Simulation summary

rev-vdW-DF2//r2SCAN+rVV10 run on initially bare Si0.5Ge0.5(100), with buckled dimers (p(2×2)), after adsorbing 13.1 O per nm², removal of one surface atom as Si(g), 1.23 nm² cell (remark: not checked against measurements; a rebuilt layer, which a real surface needn't reach; an upper bound; one random arrangement of the alloy) finished: E_removal (easiest site found, any ligands from the surface) = 6.28 eV
HSE06//r2SCAN+rVV10 run on rearranged F-containing amorphous HfO2 after adsorption of 5.0 HF/nm², removal of one surface atom as H2O(g), 1.20 nm² cell (remark: not checked against measurements; a rebuilt layer, which a real surface needn't reach; an upper bound; one patch of a glass that a learned potential made) finished: E_removal (easiest site found, any ligands from the surface) = 1.17 eV
RPBE//r2SCAN+rVV10 run on W(110) + 1.2 Br/nm² (adsorbed on the bare surface), removal of one surface atom as W(g), 0.85 nm² cell (remark: not checked against measurements; an upper bound) finished: E_removal (easiest site found, any ligands from the surface) = 9.01 eV
HSE06//r2SCAN+rVV10 run on 4H-SiC(0001), with one H on each top Si atom, after adsorbing 6.1 HCl per nm², removal of one surface atom as SiCl4(g), 0.98 nm² cell (remark: not checked against measurements; a rebuilt layer, which a real surface needn't reach; an upper bound; on the hexagonally stacked one of this polytype's two terraces) finished: E_removal (easiest site found, any ligands from the surface) = 0.83 eV